Simulation summary

La2Co3Si [R-3m, No. 166] by DFT (r2SCAN) => ρ 8.06 g/cm³, formation energy with respect to competing phases 219 meV per atom, crystal binding energy relative to isolated atoms 4.57 eV atom⁻¹, electronic density of states at the Fermi level N(E_F) 0.56 per eV per atom
silicon chloride trifluoride [P21, No. 4] by vdW-DF2 => ρ 2.10 g/cm³
NbS2Cl2 [C2/m, No. 12] by r2SCAN+D4 => ρ 3.44 g/cm³, formation energy with respect to competing phases -56 meV per atom [observed: density = 3.45 g/cm³ (monoclinic, X-ray density)]
paraelectric antimony sulphoiodide [Pnma, No. 62] by rev-vdW-DF2 => ρ 5.20 g/cm³, formation energy with respect to competing phases -33 meV per atom [observed: density = 5.33 g/cm³ (308 K, X-ray)]
LaZnAs2 [P4/nmm, No. 129] by DFT (r2SCAN) => ρ 6.59 g/cm³, formation energy with respect to competing phases 134 meV per atom, crystal binding energy relative to isolated atoms 3.70 eV atom⁻¹, electronic density of states at the Fermi level N(E_F) 0.30 per eV per atom
NaAgCl4 [P-1, No. 2] by r2SCAN+rVV10 => ρ 3.02 g/cm³, crystal binding energy relative to isolated atoms 2.58 eV atom⁻¹
Mg3Ni5Ga2H3 [Pmmm, No. 47] by DFT (r2SCAN) => ρ 6.12 g/cm³, formation energy with respect to competing phases 65 meV per atom, crystal binding energy relative to isolated atoms 3.42 eV atom⁻¹, electronic density of states at the Fermi level N(E_F) 0.28 per eV per atom
ThTi2N4 [P21, No. 4] by DFT (r2SCAN) => ρ 6.91 g/cm³, formation energy with respect to competing phases 38 meV per atom, crystal binding energy relative to isolated atoms 6.64 eV atom⁻¹
LiGaTeO5 [P-1, No. 2] by DFT (r2SCAN) => ρ 5.07 g/cm³, formation energy with respect to competing phases 72 meV per atom, crystal binding energy relative to isolated atoms 4.22 eV atom⁻¹
BaCd2P2 [I41/amd, No. 141] by DFT (PBE) => ρ 4.58 g/cm³, formation energy with respect to competing phases 143 meV per atom, crystal binding energy relative to isolated atoms 2.55 eV atom⁻¹
Si2ON2 [I4/m] by DFT (r2SCAN) => ρ 2.57 g/cm³, formation energy with respect to competing phases 51 meV per atom, crystal binding energy relative to isolated atoms 6.13 eV atom⁻¹ [observed: Si2ON2 (sinoite, Cmc21): density = 2.84 g/cm³]
ScTaIr2 [I4/mmm, No. 139] by DFT (PBE) => ρ 15.34 g/cm³, crystal binding energy relative to isolated atoms 7.42 eV atom⁻¹, electronic density of states at the Fermi level N(E_F) 0.84 per eV per atom
Rh5Ga2Sn [Pbam, No. 55] by DFT (r2SCAN) => ρ 10.98 g/cm³, formation energy with respect to competing phases 43 meV per atom, crystal binding energy relative to isolated atoms 4.98 eV atom⁻¹, electronic density of states at the Fermi level N(E_F) 0.63 per eV per atom
HfTiN2Cl2 [P2/m] by r2SCAN+rVV10 => ρ 5.66 g/cm³, formation energy with respect to competing phases 28 meV per atom, crystal binding energy relative to isolated atoms 5.98 eV atom⁻¹
CeMg2Si2 [P4/mmm] by DFT (r2SCAN) => ρ 3.88 g/cm³, formation energy with respect to competing phases -12 meV per atom, crystal binding energy relative to isolated atoms 3.83 eV atom⁻¹, electronic density of states at the Fermi level N(E_F) 0.65 per eV per atom
Ge3HS5Cl [P1, No. 1] by r2SCAN+D4 => ρ 2.68 g/cm³, formation energy with respect to competing phases 32 meV per atom